With PBE, we obtain for the titanium molybdenum carbide TiMo2C3 in No. 187 (+4.5% (0001) biaxial strain) a lattice constant a of 3.076 Å, a lattice constant c of 16.52 Å, a density of 6.765 g/cm³, a mean distance to the nearest neighbour of 2.221 Å, a shortest distance from Mo to its first shell of neighbours of 2.193 Å and a longest distance from Mo to its first shell of neighbours of 2.271 Å.